SbSiTe3 (R-3), temperature: 600, bands: hse06, carriers: electrons, doping: 19 | phonons at Γ and the response to a field (r²SCAN+rVV10) | εs (AMSET input): 33.4 | effective polar phonon frequency in energy units: 17 meV
ordered Sn0.5Ge0.5Te (Cc, #9) | phonons at Γ and the response to a field (r²SCAN) | εs (AMSET input): 72.4 | effective polar phonon frequency in energy units: 16 meV
Sn3Te2Se (Pnma, #62) | phonons at Γ and the response to a field (r²SCAN+rVV10) | εs (AMSET input): 35.0 | effective polar phonon frequency in energy units: 18 meV
AgYTe2 (R3m, #160), temperature: 900, bands: hse06, carriers: holes, doping: 19 | phonons at Γ and the response to a field (r²SCAN) | εs (AMSET input): 14.7 | effective polar phonon frequency in energy units: 21 meV
Al2GeS (I-42d, #122) | phonons at Γ and the response to a field (r²SCAN) | εs (AMSET input): 12.2 | effective polar phonon frequency in energy units: 47 meV
TlCuHfTe3 (P21/m), temperature: 600, bands: hse06, carriers: electrons, doping: 19 | phonons at Γ and the response to a field (r²SCAN+rVV10) | εs (AMSET input): 26.5 | effective polar phonon frequency in energy units: 12 meV
Zn4GeO6 (I-42d, #122), temperature: 300, bands: hse06, carriers: electrons, doping: 19 | phonons at Γ and the response to a field (r²SCAN) | εs (AMSET input): 7.8 | effective polar phonon frequency in energy units: 59 meV
TeSe2 (P2/c), temperature: 300, bands: hse06, carriers: holes, doping: 19 | phonons at Γ and the response to a field (r²SCAN) | εs (AMSET input): 10.8 | effective polar phonon frequency in energy units: 15 meV
Tl3AlSi2Te6 (P-31c), temperature: 600, bands: hse06, carriers: electrons, doping: 19 | phonons at Γ and the response to a field (r²SCAN+rVV10) | εs (AMSET input): 19.0 | effective polar phonon frequency in energy units: 13 meV
PbSnS2 (Pmc21), temperature: 600, bands: hse06, carriers: electrons, doping: 19 | phonons at Γ and the response to a field (r²SCAN+rVV10) | εs (AMSET input): 33.9 | effective polar phonon frequency in energy units: 27 meV
GaInAg2Te2Se2 (C2, #5), temperature: 900, bands: hse06, carriers: holes, doping: 19 | phonons at Γ and the response to a field (r²SCAN) | εs (AMSET input): 11.8 | effective polar phonon frequency in energy units: 21 meV
SnAl2ZnAs4 (I-4, #82), temperature: 300, bands: hse06, carriers: electrons, doping: 19 | phonons at Γ and the response to a field (r²SCAN) | εs (AMSET input): 12.3 | effective polar phonon frequency in energy units: 35 meV